Compound & Space group & Case & Functional & Remark & Result & lab value \\
\hline
LiAg2SbS4 & I-4 & +0.5% uniaxial strain along [110] & DD-r2SCANH & - & computed smallest direct gap 2.303 eV & - \\
Ta$_2$Au$_2$In & I4/mmm & - & r2SCAN+SOC & - & computed band gap 0.00 eV & - \\
Hf$_2$Zr$_2$CN$_3$ & P4/mmm & - & r2SCAN & - & formation energy -1.74 eV per atom & - \\
TiNi (titanium nickelide) & Pnma & - & r2SCAN & doubtful: the average over energy may be far from the value at the Fermi level itself, and can even change the other way & density of states within about 0.2 eV of the Fermi level 0.767 states/eV per atom & - \\
AuScO$_2$ & R$\bar{3}$m & - & PBEsol & - & elastic Debye temperature 322.5 K & - \\
Al$_3$BN$_2$Sb$_2$ & P3m1 & - & PBEsol & without LO-TO splitting & highest zone-center phonon 977 cm⁻¹ & - \\
Cd$_2$AlBiO$_6$ & R3 & - & PBEsol & - & formation energy -1.49 eV per atom & - \\
Mo$_8$Si$_3$Ge & P422 & - & r2SCAN-L & - & volume 14.8 Å³ per atom & - \\
orthorhombic gallium sesquiselenide & Imm2 & - & B3PW91 & - & computed smallest direct gap 2.007 eV & Ga2Se3 (α, sphalerite, F-43m): smallest direct gap = 2.1 eV \\
CaIrAl$_3$ & I4mm & - & r2SCAN & - & density 5.337 g/cm³; mean distance to the nearest neighbour 2.596 Å; lattice constant a 4.219 Å; lattice constant c 10.95 Å; mean distance from the Al site to its first shell of neighbours 2.463 Å & - \\
BaCu$_2$HfS$_4$ & I222 & - & r2SCAN & - & volume 24.1 Å³ per atom & - \\
Cs$_3$KLi$_2$P$_2$ & Pm & - & r2SCAN & - & mean distance from the Li site to its 2 nearest neighbours 2.398 Å & - \\